First-principles data

Q: What does GGA-PBEsol give for Ag4 cluster on freestanding monolayer MoS$_2$ with one in 16 top S atoms missing (best structure from the search, no reaction with the substrate) (remark: the same calculation in r2SCAN+rVV10 missed its lab check; each separated part has a vacancy of its own)?
A: The energy gain per atom on clustering of isolated adatoms (positive if clustering is favorable) is -0.46 eV, the energy to remove one atom from the cluster as an isolated adatom is -0.54 eV and the energy to split into supported clusters of 2 and 2 atoms is 0.88 eV.

Q: What does r2SCAN+rVV10 give for a 4-atom aluminum cluster on oxygen-covered Ru(0001) (1/4 monolayer, hcp hollows, 2×2) (best structure from the search, no reaction with the substrate) (remark: this method missed its lab check; a larger cell may hold a lower, longer shape; rests on an intact structure that is metastable against reacting with the surface; the slab's magnetism may be an artefact)?
A: The energy gain per atom on clustering of isolated adatoms (positive if clustering is favorable) is 0.15 eV, the energy to remove one atom from the cluster as an isolated adatom is 0.29 eV, the formation energy per atom with respect to bulk metal is -0.51 eV, the E$_b$/n relative to isolated gas-phase atoms (positive = bound) is 4.25 eV and the energy to split into supported clusters of 2 and 2 atoms is 0.62 eV.

Task: estimate the GGA-PBEsol result for 3-atom Pt nucleus on H-terminated Si(111) (1 H per top Si) (energetically lowest form found, including reactive binding to the surface) (remark: the same calculation in r2SCAN+rVV10 missed its lab check; it reacts with the surface, and a lower structure may well be missing).
Answer: energy gain per atom on clustering of isolated adatoms (positive if clustering is favorable) 0.26 eV and formation energy per atom with respect to bulk metal 0.90 eV

Q: What does rev-vdW-DF2 give for Mg_2/ML-WSe$_2$ (ML = monolayer) (best structure from the search, no reaction with the substrate) (remark: the same calculation in r2SCAN+rVV10 missed its lab check)?
A: The energy gain per atom on clustering of isolated adatoms (positive if clustering is favorable) is 0.11 eV, the energy to remove one atom from the cluster as an isolated adatom is 0.22 eV, the formation energy per atom with respect to bulk metal is 1.00 eV and the E$_b$/n relative to isolated gas-phase atoms (positive = bound) is 0.37 eV.

Q: What does r2SCAN+rVV10 give for a 4-atom Cu cluster on bare TiN(100) (lowest form found, unreacted with the surface) (remark: this method missed its lab check)?
A: The energy gain per atom on clustering of isolated adatoms (positive if clustering is favorable) is 0.88 eV, the energy to remove one atom from the cluster as an isolated adatom is 1.39 eV, the formation energy per atom with respect to bulk metal is 1.30 eV, the E$_b$/n relative to isolated gas-phase atoms (positive = bound) is 2.83 eV and the energy to split into supported clusters of 2 and 2 atoms is 1.26 eV.

Q: What does GGA-PBEsol give for Ru_5/ML-WS$_2$ (ML = monolayer) (best structure from the search, no reaction with the substrate) (remark: the same calculation in r2SCAN+rVV10 missed its lab check)?
A: The energy gain per atom on clustering of isolated adatoms (positive if clustering is favorable) is 1.46 eV, the energy to remove one atom from the cluster as an isolated adatom is 1.83 eV, the formation energy per atom with respect to bulk metal is 2.85 eV and the E$_b$/n relative to isolated gas-phase atoms (positive = bound) is 4.92 eV.

Q: What does rev-vdW-DF2 give for the clean α-Al$_2$O$_3$(0001) surface with an adsorbed Re_6 cluster (best structure from the search, no reaction with the substrate) (remark: the same calculation in r2SCAN+rVV10 missed its lab check; the flat form isn't level)?
A: The energy gain per atom on clustering of isolated adatoms (positive if clustering is favorable) is 4.10 eV, the energy to remove one atom from the cluster as an isolated adatom is 5.57 eV, the formation energy per atom with respect to bulk metal is 2.68 eV, the E$_b$/n relative to isolated gas-phase atoms (positive = bound) is 5.41 eV, the energy to split into supported clusters of 4 and 2 atoms is 5.48 eV and the energy to split into supported clusters of 3 and 3 atoms is 6.39 eV.

Q: What does RPBE give for a 6-atom Au cluster on Ta(110) (lowest form found, unreacted with the surface) (remark: the same calculation in r2SCAN+rVV10 missed its lab check)?
A: The energy gain per atom on clustering of isolated adatoms (positive if clustering is favorable) is -0.10 eV, the energy to remove one atom from the cluster as an isolated adatom is -0.14 eV, the formation energy per atom with respect to bulk metal is -1.12 eV, the E$_b$/n relative to isolated gas-phase atoms (positive = bound) is 3.58 eV, the energy to split into supported clusters of 4 and 2 atoms is -0.12 eV and the energy to split into supported clusters of 3 and 3 atoms is -0.11 eV.

Q: What does r2SCAN+rVV10 give for cluster of 2 Fe atoms on W(110) (best structure from the search, no reaction with the substrate) (remark: this method missed its lab check)?
A: The energy gain per atom on clustering of isolated adatoms (positive if clustering is favorable) is 0.10 eV, the energy to remove one atom from the cluster as an isolated adatom is 0.21 eV, the formation energy per atom with respect to bulk metal is 0.27 eV and the E$_b$/n relative to isolated gas-phase atoms (positive = bound) is 4.61 eV.

Task: estimate the r2SCAN+rVV10 result for cluster of 5 Ag atoms on Al(111) (best structure from the search, no reaction with the substrate) (remark: this method missed its lab check).
Answer: energy gain per atom on clustering of isolated adatoms (positive if clustering is favorable) 0.36 eV, energy to remove one atom from the cluster as an isolated adatom 0.57 eV, formation energy per atom with respect to bulk metal 0.42 eV, E$_b$/n relative to isolated gas-phase atoms (positive = bound) 2.75 eV and energy to split into supported clusters of 3 and 2 atoms 0.67 eV

Q: What does rev-vdW-DF2 give for Ir_4 on β-Si$_3$N$_4$(10-10) (4.5 NH$_2$ nm⁻² and 4.5 NH nm⁻²) (best structure from the search, no reaction with the substrate) (remark: the same calculation in r2SCAN+rVV10 missed its lab check; an atom lies within the surface; may include a change of the surface itself; rests on an intact structure that is metastable against reacting with the surface)?
A: The energy gain per atom on clustering of isolated adatoms (positive if clustering is favorable) is 2.06 eV.

Task: estimate the r2SCAN+rVV10 result for a 3-atom Ti cluster on α-cristobalite SiO2(101) with 4.9 F per nm² (lowest form found, unreacted with the surface) (remark: this method missed its lab check; rests on an intact structure that is metastable against reacting with the surface; the flat form isn't level).
Answer: energy gain per atom on clustering of isolated adatoms (positive if clustering is favorable) 1.92 eV, energy to remove one atom from the cluster as an isolated adatom 2.53 eV, formation energy per atom with respect to bulk metal 2.70 eV and E$_b$/n relative to isolated gas-phase atoms (positive = bound) 2.18 eV

Q: What does GGA-PBEsol give for a 3-atom Mo cluster on the bare GaN(10-10) surface (best structure from the search, no reaction with the substrate) (remark: the same calculation in r2SCAN+rVV10 missed its lab check; rests on an intact structure that is metastable against reacting with the surface)?
A: The energy gain per atom on clustering of isolated adatoms (positive if clustering is favorable) is 1.30 eV, the energy to remove one atom from the cluster as an isolated adatom is 1.48 eV, the formation energy per atom with respect to bulk metal is 2.48 eV and the E$_b$/n relative to isolated gas-phase atoms (positive = bound) is 4.64 eV.

Task: estimate the r2SCAN+rVV10 result for cluster of 6 Ni atoms on Cu(111) (best structure from the search, no reaction with the substrate) (remark: this method missed its lab check).
Answer: energy gain per atom on clustering of isolated adatoms (positive if clustering is favorable) 0.72 eV, energy to remove one atom from the cluster as an isolated adatom 1.02 eV, formation energy per atom with respect to bulk metal 0.99 eV, E$_b$/n relative to isolated gas-phase atoms (positive = bound) 3.86 eV, energy to split into supported clusters of 4 and 2 atoms 1.54 eV and energy to split into supported clusters of 3 and 3 atoms 1.26 eV

Q: What does rev-vdW-DF2 give for Ta_2 cluster on graphene (best structure from the search, no reaction with the substrate) (remark: the same calculation in r2SCAN+rVV10 missed its lab check)?
A: The energy gain per atom on clustering of isolated adatoms (positive if clustering is favorable) is 1.76 eV, the energy to remove one atom from the cluster as an isolated adatom is 3.51 eV, the formation energy per atom with respect to bulk metal is 4.84 eV and the E$_b$/n relative to isolated gas-phase atoms (positive = bound) is 3.42 eV.

Task: estimate the GGA-PBEsol result for Cu_2 on clean β-Mo$_2$N(001) (best structure from the search, no reaction with the substrate) (remark: the same calculation in r2SCAN+rVV10 missed its lab check).
Answer: energy gain per atom on clustering of isolated adatoms (positive if clustering is favorable) -0.26 eV, energy to remove one atom from the cluster as an isolated adatom -0.52 eV, formation energy per atom with respect to bulk metal 0.71 eV and E$_b$/n relative to isolated gas-phase atoms (positive = bound) 3.37 eV

Task: estimate the HSE06+D3(BJ)//r2SCAN+rVV10 result for a 2-atom Pd cluster on the bare AlN(10-10) surface (best structure from the search, no reaction with the substrate) (remark: the same calculation in r2SCAN+rVV10 missed its lab check).
Answer: energy gain per atom on clustering of isolated adatoms (positive if clustering is favorable) 0.11 eV, energy to remove one atom from the cluster as an isolated adatom 0.22 eV and E$_b$/n relative to isolated gas-phase atoms (positive = bound) 2.84 eV

Q: What does GGA-PBEsol give for a 5-atom Mg cluster on bare cubic TaN(100), distorted (lowest form found, unreacted with the surface) (remark: the same calculation in r2SCAN+rVV10 missed its lab check; a larger cell may hold a lower, longer shape; a soft, vacancy-free slab, unlike the real crystal)?
A: The energy gain per atom on clustering of isolated adatoms (positive if clustering is favorable) is 0.44 eV, the energy to remove one atom from the cluster as an isolated adatom is 0.58 eV, the formation energy per atom with respect to bulk metal is 0.04 eV, the E$_b$/n relative to isolated gas-phase atoms (positive = bound) is 1.68 eV and the energy to split into supported clusters of 3 and 2 atoms is 0.47 eV.

Q: What does r2SCAN+rVV10 give for an adsorbed indium cluster of 6 atoms on clean monoclinic HfO$_2$(-111) (best structure from the search, no reaction with the substrate) (remark: this method missed its lab check; a larger cell may hold a lower, longer shape; the flat form isn't level)?
A: The energy gain per atom on clustering of isolated adatoms (positive if clustering is favorable) is 0.59 eV, the energy to remove one atom from the cluster as an isolated adatom is 0.84 eV, the E$_b$/n relative to isolated gas-phase atoms (positive = bound) is 2.13 eV, the energy to split into supported clusters of 4 and 2 atoms is 1.29 eV and the energy to split into supported clusters of 3 and 3 atoms is 1.12 eV.